DFT results

When a B atom (bonded to 3 F, and to O of the surface) of intact adsorbed BF3 on a-Al2O3 (7.2 F/nm²) (adsorbed at an areal density of 0.90/nm²) is calculated with r²SCAN ΔSCF on r²SCAN+rVV10 geometries (remark: not checked against measurements; one small patch, and a learned potential made the glass; the surface is metastable, as it has a lower form; a bond of the surface opens), the B 1s binding energy shift relative to B bonded to 3 F in gas-phase BF3 is -1.70 eV, the ΔBE_initial(B 1s) vs. B bonded to 3 F in BF3(g) is 0.36 eV and the B 1s final-state shift (screening part only) vs. B bonded to 3 F in BF3(g) is -2.06 eV.

When a B atom (bonded to 4 H, and to Si of the surface) of intact adsorbed BH3 on Si(100)-(2×1):H with H–Si–Si–H dimers (adsorbed at an areal density of 0.85/nm²) is calculated with r²SCAN ΔSCF on r²SCAN+rVV10 geometries (remark: not checked against measurements), the B 1s binding energy shift relative to B bonded to 3 H in gas-phase BH3 is -4.85 eV, the ΔBE_initial(B 1s) vs. B bonded to 3 H in BH3(g) is -1.24 eV and the B 1s final-state shift (screening part only) vs. B bonded to 3 H in BH3(g) is -3.61 eV.

When a B atom (in BF2; bonded to 2 F, and to C of the surface) of reacted BF3 (split into CH3BF2 (with CH3 from the slab, with no bond to the surface) and F (on Si)) on amorphous SiO2 surface with Si-CH3 species at an areal density of 4.1 nm⁻² (adsorbed at an areal density of 0.69/nm²) is calculated with r²SCAN ΔSCF on r²SCAN+rVV10 geometries (remark: not checked against measurements; one small patch, and a learned potential made the glass; other products may be lower), the B 1s binding energy shift relative to B bonded to 3 F in gas-phase BF3 is -4.30 eV, the ΔBE_initial(B 1s) vs. B bonded to 3 F in BF3(g) is -2.53 eV and the B 1s final-state shift (screening part only) vs. B bonded to 3 F in BF3(g) is -1.77 eV.

We ran PBEsol ΔSCF on r²SCAN geometries on a missing boron atom next to nitrogen-site oxygen (V_B–O_N) in h-BN (P63/mmc, No. 194) (at the measured lattice, charge -2, atom: B with 1 O at 1.37 Å and 2 N at 1.45 Å, 1.4 Å from the defect) (remark: such values missed their lab check, which had only other elements) and found that its B 1s core-level shift (CLS) referenced to the ideal bulk crystal is -0.62 eV.

When C on As's site in cubic BAs (F-43m) (charge -1, atom: B with 4 As at 2.06 to 2.07 Å, 4.0 Å from the defect) is calculated with r²SCAN ΔSCF (remark: such values missed their lab check, which had only other elements), the B 1s core-level shift (CLS) referenced to the ideal bulk crystal is -0.44 eV, the initial-state term of ΔE_B(B 1s) (defective minus perfect crystal) is -0.44 eV and the final-state contribution to the B 1s core-level shift relative to the perfect crystal is 0.00 eV.

When a substitutional tin impurity next to a substitutional boron impurity (Sn_Ge–B_Ge) in Ge (at the measured lattice, charge -1, atom: B with 3 Ge at 2.12 Å and 1 Sn at 2.30 Å, part of the defect) is calculated with r²SCAN ΔSCF (remark: such values missed their lab check, which had only other elements; one k-point can split like atoms by about 0.3 eV), the B 1s binding energy minus that of boron substituting for germanium in charge state -1 is -0.18 eV, the initial-state B 1s binding-energy shift with respect to the B_Ge defect with charge -1 is -0.15 eV and the core-hole screening contribution to the B 1s binding-energy shift with respect to substitutional B_Ge with charge -1 is -0.03 eV.

We ran r²SCAN ΔSCF on r²SCAN+rVV10 geometries on a B atom (bonded to 3 F, and to O of the surface) of intact adsorbed BF3 on (2×2)-O_hcp/Ru(0001) at θ_O = 0.25 (adsorbed at an areal density of 0.99/nm²) (remark: not checked against measurements) and found that its B 1s BE shift from B with 3 bonded F neighbors in BF3 vapor (WF of the adsorbate-free surface added) is -4.48 eV, its B 1s BE shift due to initial-state effects, relative to B with bonds to 3 F in BF3 vapor, with the adsorbate-free surface's WF added is -1.01 eV and its core-hole screening part of ΔE_B(B 1s) relative to B coordinated by 3 F in BF3(g), with the adsorbate-free work function Φ added is -3.47 eV.

We ran PBEsol ΔSCF on r²SCAN geometries on B on Ga's site next to interstitial H in zinc-blende GaAs (F-43m) (charge -1, atom: B with 1 H at 1.20 Å and 3 As at 2.13 Å, part of the defect) (remark: such values missed their lab check, which had only other elements; one k-point can split like atoms by about 0.3 eV) and found that its B 1s binding energy minus that of boron substituting for gallium in charge state 0 is -1.20 eV.

When a B atom (bonded to 4 H and B) of intact adsorbed B2H6 on bare W(110) surface (adsorbed at an areal density of 0.88/nm²) is calculated with r²SCAN ΔSCF on r²SCAN+rVV10 geometries (remark: not checked against measurements; partly dissociated, with a bond stretched by over 18%; at best metastable, as a reacted form is lower), the B 1s core-level shift relative to B bonded to 4 H and one B in gas-phase B2H6 after adding the work function of the adsorbate-free surface is -3.15 eV, the B 1s core-level shift in the initial-state approximation (referenced to B bonded to 4 H and B in gas-phase B2H6, with the pre-adsorption work function added) is -0.13 eV and the B 1s binding-energy shift due to final-state screening (relative to B with bonds to 4 H and B in B2H6 vapour, after adding the adsorbate-free surface's work function) is -3.02 eV.

When B on C's site next to a vacancy of C in 4H-SiC (P63mc) (4H polytype, charge -1, on the C site with 4 Si at 1.89 Å, atom: B with 4 Si at 1.92 to 1.99 Å, part of the defect) is calculated with PBEsol ΔSCF on r²SCAN geometries (remark: such values missed their lab check, which had only other elements), the B 1s binding energy minus that of boron substituting for silicon in charge state -1 is -3.14 eV.

We ran r²SCAN ΔSCF on r²SCAN+rVV10 geometries on a B atom (bonded to 3 Cl, and to O of the surface) of intact adsorbed BCl3 on InGaZnO4 (amorphous, 6.9 surface OH per nm²) (adsorbed at an areal density of 0.86/nm²) (remark: not checked against measurements; one small patch, and a learned potential made the glass; the surface is metastable, as it has a lower form; a bond of the surface opens) and found that its B 1s binding energy shift relative to B bonded to 3 Cl in gas-phase BCl3 is -2.48 eV, its ΔBE_initial(B 1s) vs. B bonded to 3 Cl in BCl3(g) is -1.16 eV and its B 1s final-state shift (screening part only) vs. B bonded to 3 Cl in BCl3(g) is -1.32 eV.

When a B atom (in BCl2; bonded to 2 Cl, and to N of the surface) of reacted BCl3 (split into BCl2 (on N and Si) and Cl (on Si)) on adsorbate-free β-Si3N4(0001) (adsorbed at an areal density of 0.67/nm²) is calculated with HSE06 ΔSCF on r²SCAN+rVV10 geometries (remark: not checked against measurements; the surface is metastable, as it has a lower form; other products may be lower; less sure, as electrons probably drifted into a level that the hole pulls down), the B 1s binding energy shift relative to B bonded to 3 Cl in gas-phase BCl3 is -1.16 eV.

We ran r²SCAN ΔSCF on nitrogen-site fluorine next to gallium-site boron (F_N–B_Ga) in GaN (charge 0, atom: B with 1 F at 1.44 Å and 3 N at 1.61 Å, part of the defect) (remark: such values missed their lab check, which had only other elements) and found that its B 1s binding energy minus that of boron substituting for gallium in charge state 0 is 0.37 eV, its initial-state B 1s binding-energy shift with respect to the B_Ga defect with charge 0 is 0.02 eV and its core-hole screening contribution to the B 1s binding-energy shift with respect to substitutional B_Ga with charge 0 is 0.35 eV.

We ran HSE06 ΔSCF on r²SCAN geometries on a hydrogen interstitial defect next to magnesium-site boron (H_i–B_Mg) in MgO (charge +2, atom: B with 3 O at 1.39 to 1.40 Å and 3 Mg at 2.39 to 2.42 Å, part of the defect) (remark: such values missed their lab check, which had only other elements) and found that its B 1s binding energy minus that of boron substituting for magnesium in charge state +1 is 0.29 eV.

We ran r²SCAN ΔSCF on a missing oxygen atom next to silicon-site boron (V_O–B_Si) in sinoite (Si2N2O) (charge -1, atom: B with 3 N at 1.49 to 1.50 Å, part of the defect) (remark: such values missed their lab check, which had only other elements) and found that its B 1s binding energy minus that of boron substituting for silicon in charge state -1 is -0.45 eV, its initial-state B 1s binding-energy shift with respect to the B_Si defect with charge -1 is 0.02 eV and its core-hole screening contribution to the B 1s binding-energy shift with respect to substitutional B_Si with charge -1 is -0.47 eV.

When a missing nitrogen atom next to aluminum-site boron (V_N–B_Al) in AlN (charge -1, atom: B with 2 N at 1.54 to 1.55 Å and 2 Al at 2.30 to 2.38 Å, part of the defect) is calculated with HSE06 ΔSCF on r²SCAN geometries (remark: such values missed their lab check, which had only other elements), the B 1s binding energy minus that of boron substituting for aluminum in charge state 0 is -2.33 eV.

We ran r²SCAN ΔSCF on r²SCAN+rVV10 geometries on a B atom (bonded to 3 Cl, and to Rh of the surface) of intact adsorbed BCl3 on bare Rh(111) surface (adsorbed at an areal density of 1.01/nm²) (remark: not checked against measurements; at best metastable, as a reacted form is lower) and found that its B 1s BE shift from B with 3 bonded Cl neighbors in BCl3 vapor (WF of the adsorbate-free surface added) is -3.94 eV, its B 1s BE shift due to initial-state effects, relative to B with bonds to 3 Cl in BCl3 vapor, with the adsorbate-free surface's WF added is -0.69 eV and its core-hole screening part of ΔE_B(B 1s) relative to B coordinated by 3 Cl in BCl3(g), with the adsorbate-free work function Φ added is -3.25 eV.

When a boron interstitial defect (B_i) in monoclinic HfO2 (P21/c, No. 14) (charge -1, atom: B with 1 O at 1.41 Å and 3 Hf at 2.31 to 2.42 Å, part of the defect) is calculated with r²SCAN ΔSCF (remark: such values missed their lab check, which had only other elements), the B 1s binding energy minus that of boron substituting for hafnium in charge state -1 is -4.35 eV, the initial-state B 1s binding-energy shift with respect to the B_Hf defect with charge -1 is -2.65 eV and the core-hole screening contribution to the B 1s binding-energy shift with respect to substitutional B_Hf with charge -1 is -1.70 eV.